According to r²SCAN+rVV10, I4 Ra1 Sr1 [R-3m] has an electron density of states mass of 1.1 m_e, an effective density of conduction states at 300 K of 3.1e+19 per cm³, a distance to the next conduction band of 1.01 eV, a hole mass of 0.80 m_e, a hole density of states mass of 2.6 m_e and an effective density of valence states at 300 K of 1.1e+20 per cm³.

According to DFT-r2SCAN, brannerite CdV₂O₆ has an electron density of states mass of 6.7 m_e, an effective density of conduction states at 300 K of 4.4e+20 per cm³, a distance to the next conduction band of 0.11 eV, a hole mass of 1.3 m_e, a hole density of states mass of 2.5 m_e and an effective density of valence states at 300 K of 1e+20 per cm³.

According to r²SCAN+rVV10, C₁₄H₁₆N₂ [P2₁/c] has an electron density of states mass of 5.0 m_e, an effective density of conduction states at 300 K of 2.8e+20 per cm³, a distance to the next conduction band of 0.00 eV, a hole mass of 11 m_e, a hole density of states mass of 15 m_e and an effective density of valence states at 300 K of 1.4e+21 per cm³.

According to DFT-r2SCAN, Cs1 F3 Sn1 [Pnma] has an electron density of states mass of 2.6 m_e, an effective density of conduction states at 300 K of 1.1e+20 per cm³, a distance to the next conduction band of 0.00 eV, a hole mass of 2.2 m_e, a hole density of states mass of 4.0 m_e and an effective density of valence states at 300 K of 2e+20 per cm³.